Calculated properties

DFT (PBEsol) run on W substituting for Al at the Σ9 (221)[1-10] symmetric tilt grain boundary in CsCl-type RuAl, one solute atom per 0.80 nm² (remark: not checked against measurements) finished: segregation energy from a substitutional site in bulk RuAl (negative if bound) (most stable site) = 0.33 eV